Simulation summary

Crystal; Symmetry; Case; Method; Remark; Result
amorphous GeSe; -; reaction Ge-Ge + HF → Ge-F + H-Ge of one molecule with one Ge-Ge bond, lowest found in a search over such bonds; PBE0-D3(BJ) on r2SCAN+rVV10 geometries; "barely checked against measurements; a learned potential made the glass; probably about 0.2 eV too low, to judge by coupled cluster on molecules"; energy of the activated complex relative to the free gas and the bare glass 0.64 eV
aqueous [Pb(C2H7O7P2)(H2O)4]⁺; -; "distorted pentagonal pyramidal, singlet, ligand bound by 2 phosphoryl O, protonated at alcohol O and phosphoryl O ×3; ligand, in any protonation state: 1-hydroxyethane-1,1-diphosphonate"; ωB97M-V/SMD//B3LYP-D4 with no outer waters; -; "q_IAO(Pb) 1.30 e; q_IAO(1-hydroxyethane-1,1-diphosphonate) -0.55 e; average IAO charge per water ligand 0.06 e; IAO partial charge of the most positively charged hydrogen atom 0.449 e"
HfZrO₄; Pc, No. 7; substitutional F on the O site paired with substitutional La on the Zr site (FO–LaZr), polar orthorhombic phase, Hf and Zr in alternate (001) planes, charge +1, spin 1/2, on the O site with 2 Hf and 1 Zr at a mean 2.11 Å, about C1 symmetry, nucleus: Hf with 7 O at 2.01 to 2.33 Å, 2.09 Å from the atom with the most spin; r2SCAN on HSE06 geometries; "a lower, rearranged state exists; the isotropic part lacks core polarization"; "isotropic hyperfine coupling constant of ¹⁷⁷Hf -20.6 MHz; dipolar ¹⁷⁷Hf hyperfine coupling constant T (A∥ = a_iso + 2T) -0.90 MHz"
bare AlN(10-10); -; "Co atom (in C12H10Co2O6; bonded to 6 C) of reacted dicobalt hexacarbonyl tert-butylacetylene (rearranged), coverage 0.59 per nm²"; r2SCAN on r2SCAN+rVV10 geometries; other products may be lower; Co Bader charge (ground state) 0.67 e
adsorbed W(CO)₆ on an isolated S-deficient MoS₂ monolayer, one out of every 16 upper-face S atoms being absent; -; coverage 0.72 per nm², reacted: split into WC5O5 (unbound) and CO (on Mo), 1 W-C bond opened and 1 W-O bond formed; HSE06-D3//r2SCAN+rVV10; "not checked against measurements; other products may be lower"; reactive adsorption energy from the gas (negative if exothermic) -1.13 eV
bond scission of adsorbed Ni(PF₃)₄ that gives Ni(PF₃)₃* and PF₃* on the Al-terminated (101̄1) surface of Ni₂Al₃; -; -; optB88-vdW//rev-vdW-DF2; "the same calculation in rev-vdW-DF2 missed its lab check; only an estimate, as no saddle converged"; "activation barrier relative to the adsorbed reactant 0.68 eV; ETS relative to the gas-phase reactant 0.00 eV"
elementary step N(CH₃)₃* → CH₃N(CH₂)CH₃* + H* on the Al/Cu-terminated η2-CuAl(001) surface, with cell axes ordered b < c < a; -; -; harmonic transition-state theory on r2SCAN+rVV10//rev-vdW-DF2; the same calculation in rev-vdW-DF2 missed its lab check on barriers; "log10 of the forward rate coefficient in s⁻¹ at 200 °C -2.8; log10 of the forward rate coefficient in s⁻¹ at 300 °C -0.2; log10 of the forward rate coefficient in s⁻¹ at 400 °C 1.7; log10(k_rev/s⁻¹) at 300 °C, per site at unit coverages -0.4; log₁₀ of the surface reaction probability per collision from the gas phase at 300 °C -5.7"
strained Si₀.₂₅Ge₀.₇₅(001)-(2×1):H, lattice-matched in plane to Si (−3.0%), with the reaction site excluded from the H coverage; -; reaction Ge2H6(g) → GeH3* + GeH3* (dissociative adsorption) at the two atoms of one dimer (bare Si and bare Si), 2.36 nm² cell; rev-vdW-DF2//r2SCAN+rVV10; "not checked against measurements; one random arrangement of the alloy"; "adsorption energy before reaction (negative if bound) -0.50 eV; energy of the product relative to the separated reactants -2.34 eV"
CuI + N₂H₄ → Cu(NH₂)₂I (gas phase, oxidative addition); -; -; transition-state theory with Eckart tunneling on ωB97M-V//ωB97X-D3(BJ); "this method missed its lab check on rates; spin-contaminated; part of the path wasn't followed, so the barrier may be higher; may be far slower at low pressure; the pair may be trapped as a complex"; "log10(k∞/k_coll) at 100 °C -9.3; log10(k∞/k_coll) at 200 °C -8.3; log10(k∞/k_coll) at 300 °C -7.5; log10(k∞/k_coll) at 400 °C -7.0"
bare α-Al2O3(0001); -; "surface O atom (bonded to 3 Al, and to Si of the adsorbate; level with the adsorbate-free surface's top heavy atom) beside intact adsorbed SiH2, coverage 0.73 per nm²"; r2SCAN ΔSCF on r2SCAN+rVV10 geometries; "its lab check passed, but had no case like this; at best metastable, as a reacted form is lower"; "EB(O 1s) (adsorbate-free surface E_vac = 0, calibrated to one experimental line) 536.42 eV; ΔEB(O 1s) relative to the substrate line 1.08 eV; O 1s initial-state shift vs. the substrate line 1.08 eV; final-state (screening) contribution to the O 1s binding energy shift from the substrate line 0.00 eV"
m-ZrO₂; -; substitutional Si on the Zr site paired with substitutional Si on the Zr site (SiZr–SiZr), in its lowest form at each charge; DFT (r2SCAN); not checked against measurements; "(1+/0) thermodynamic transition level above the valence band edge 0.31 eV; rate of change with pressure of ET − EV for the (+1/0) level 5 meV/GPa; rate of change with pressure of EC − ET for the (+1/0) level -4 meV/GPa"
Ge-I; -; S–vacancy pair (SGe–VGe), net spin 0 μB at charge 0 and 1 μB at charge -1; hybrid DFT (HSE06); "the spin is unsure; depends on the cell's size; such energies were too low in their lab check"; "vertical emission energy for recombination of a conduction band electron with the defect in charge state 0 0.42 eV; vertical excitation energy from the defect level to the CBM, initial charge state -1 0.58 eV; vertical emission energy for radiative hole capture at charge state -1 0.21 eV; E_abs for hole photoemission to the valence band from q = 0 (vertical) 0.37 eV"